First-principles data

* interstitial-type O defect near the boundary of non-crystalline Al₂O₃ on non-crystalline InGa₃Zn₂O₈, 1.6 Å inside a-InGa₃Zn₂O₈ from interface 2, coordinated by 1 O (q = +2) or by 2 Ga and 1 Zn (q = -2): HSE06 (remark: one site in one model; this method missed its lab check) transition level above valence band of amorphous InGa3Zn2O8 (+1/0) 1.56 eV, transition level below conduction band of amorphous InGa3Zn2O8 (+1/0) 1.30 eV, transition level above valence band of amorphous Al2O3 (+1/0) 1.18 eV, transition level below conduction band of amorphous Al2O3 (+1/0) 4.26 eV
* near-interface O vacancy with 2 N substituted for 2 O beside it, for amorphous HfO₂ on amorphous InGa₃Zn₂O₈, 0.7 Å into the a-InGa₃Zn₂O₈ from interface 1: HISS (remark: one site in one model; a metastable level in HSE06; the glass itself may hold the carrier; the same calculation in HSE06 missed its lab check) transition level above valence band of amorphous InGa3Zn2O8 (-1/-2) 3.42 eV